Computed values

1. ZnO/Mg0.375Cd0.25Zn0.375O heterostructure, pseudomorphic on ZnO(0001): HSE06 with spin–orbit coupling (remark: this method failed a lab check: barrier for holes) valence-band edge of ZnO above that of Mg0.375Cd0.25Zn0.375O 0.320 eV
2. CsCl-type PrCd(100) on tetragonal ZnSnAs2(100): r2SCAN+rVV10 (remark: this method failed a lab check: work of separation) ideal work of separation (W_sep) 2.50 J m-2
3. fcc Al(111)/trigonal SrMg2As2(0001) interface, coincidence cell 2: r2SCAN+rVV10 with HSE06 band edges (remark: this method failed a lab check: a barrier's change between two metals on one substrate) Schottky barrier to the conduction band 1.20 eV, Schottky barrier to the valence band 0.660 eV
4. P-4m2 AlInP2(100) [zincblende (110)] on F-43m InP(100), fit 2: r2SCAN+rVV10 with HSE06 band edges valence-band edge of AlInP2 above that of InP -0.0830 eV, conduction-band edge of AlInP2 above that of InP 0.722 eV